Computed values

Q: What does r²SCAN on HSE06 geometries give for the point defect As<sub>Al</sub> in sapphire (alumina) (charge -1, spin 1/2, about C3 symmetry, nucleus: Al with 6 O at 1.85 to 1.99 Å, 4.63 Å from the atom with the most spin, mean of 3 alike)?
A: The quadrupole coupling constant C<sub>Q</sub>(²⁷Al) is 2.41 MHz and the Voronoi spin population of the atom is 0.001 electrons.

Q: What does DFT-HSE06 give for a V<sub>Al</sub>-H<sub>i</sub> pair in wurtzite aluminum nitride (charge +1, spin 3/2, about Cs symmetry, nucleus: Al with 4 N at 1.87 to 1.88 Å, 1.88 Å from the atom with the most spin, mean of 2 alike, the higher in isotropic coupling's size of 2 such) (remark: a state with opposed spins is lower; the ground state is unsure; the sign means little, as η is near 1)?
A: The quadrupole coupling constant C<sub>Q</sub>(²⁷Al) is 3.02 MHz and the quadrupole asymmetry parameter is 0.98.